formula, symmetry, system, theory, computed band gap [eV]
Cs2ZrPAs, Immm, -, LDA, 0.00
rhombohedral TiMnI6, "R3, #146", "nanosheet, 1L", PBE, 0.41